DFT-PBEsol predicts that Ca3P2O8 in Cmce has a calculated min. direct gap of 4.049 eV.

hybrid DFT (HSE06) predicts that Na2SrBe2F8 in R-3m has a calculated min. direct gap of 9.354 eV.

HSE06+D3 predicts that BiSbTe3 in C2/m has a calculated min. direct gap of 0.649 eV.

HSE06+D3(BJ) predicts that Mo3S5Se in P3m1 has a calculated min. direct gap of 1.655 eV.